Simulation summary

When a single HfSe2 sheet on a polar monolayer In2Te3 substrate of the α-In2Se3 structure type (2×2 HfSe2 on the tetrahedral side of a √3×√3 polar layer strained to match, 30° twist, P toward HfSe2) is calculated with optB86b-vdW (remark: not checked against measurements; rough, as the gap is nearly or fully closed; sensitive to the choice of valence shells), the interlayer E_bind is 17.22 meV/Å^2 and the interlayer spacing d (between the facing atomic planes) is 3.410 Å.
We ran optB86b-vdW on a bilayer of α-In2Se3-type Ga2S3 (fourfold side up) on α-In2Se3-type Ga2S3 (fourfold side down) sliding from AbBcA BaCcB to AbBcA CbAaC stacking (sites lettered from the bottom, anions in capitals) (remark: not checked against measurements; this method probably binds layers somewhat too strongly) and found that its interlayer E_bind is 20.20 meV/Å^2.
When a bilayer of GaSe-type GaInSe2 (Se-Ga-In-Se from the bottom) on GaSe-type GaInSe2 (Se-In-Ga-Se from the bottom) sliding from AbbA BaaB to AbbA CbbC stacking (atomic planes listed from the bottom, A/B/C for anions and a/b/c for cations) is calculated with optB86b-vdW (remark: not checked against measurements; sensitive to the choice of valence shells), the interlayer binding energy (in AbbA CbbC stacking) is 18.97 meV/Å², the ΔE_slide from AbbA CbbC stacking is 23.07 meV per unit cell, the sliding barrier per area (out of AbbA CbbC stacking) is 1.758 meV/Å², the ΔE_s per unit cell, starting from AbbA BaaB stacking is 13.88 meV per unit cell and the peak interlayer shear stress (out of AbbA CbbC stacking) is 390 MPa.
We ran LDA on a bilayer of SnSSe (S-Sn-Se from the bottom) on ZrS2 sliding from AbC AbC to AbC BcA stacking (sites lettered from the bottom, anions in capitals, strained to a common lattice) (remark: not checked against measurements; the LDA lacks long-range dispersion) and found that its interlayer binding energy, AbC AbC stacking is 12.12 meV/Å^2.
When an antiparallel bilayer of GaSe-type AlS sliding from AbbA BaaB to AbbA CbbC stacking (atomic planes listed from the bottom, A/B/C for anions and a/b/c for cations) is calculated with rev-vdW-DF2 (remark: not checked against measurements; this method probably binds layers somewhat too strongly), the interlayer binding energy (in AbbA BaaB stacking) is 16.67 meV/Å², the ΔE_s per unit cell, starting from AbbA BaaB stacking is 12.63 meV per unit cell, the sliding barrier per area (out of AbbA BaaB stacking) is 1.146 meV/Å² and the ΔE_slide from AbbA CbbC stacking is 11.13 meV per unit cell.
When a 6-layer stack of BN in Ab Bc Ca Bc Ca Ab stacking (atomic planes listed from the bottom, A/B/C for anions and a/b/c for cations) is calculated with optB86b-vdW (remark: not checked against measurements; this method probably binds layers somewhat too strongly), the interlayer E_bind (per interface) is 25.66 meV/Å^2.
We ran r2SCAN+rVV10 on an AbA CaC AbA CaC AbA BcB-stacked 6-layer MoS2 (atomic planes listed from the bottom, A/B/C for anions and a/b/c for cations) (remark: not checked against measurements) and found that its interlayer E_bind (per interface) is 22.17 meV/Å^2.
We ran rev-vdW-DF2 on a bilayer of GaSe-type Ga2SSe (S-Ga-Ga-Se from the bottom) on ZrS2 sliding from AbC AbbA to AbC BccB stacking (site order bottom to top, uppercase = anion, coherently strained layers) (remark: not checked against measurements; sensitive to the choice of valence shells) and found that its interlayer binding energy (in AbC AbbA stacking) is 17.62 meV/Å², its sliding barrier height leaving AbC AbbA stacking is 24.75 meV per unit cell, its area-normalized sliding barrier for sliding away from AbC AbbA stacking is 2.115 meV/Å^2, its interlayer sliding barrier for sliding away from AbC BccB stacking is 6.23 meV per unit cell and its peak interlayer shear stress (out of AbC AbbA stacking) is 435 MPa.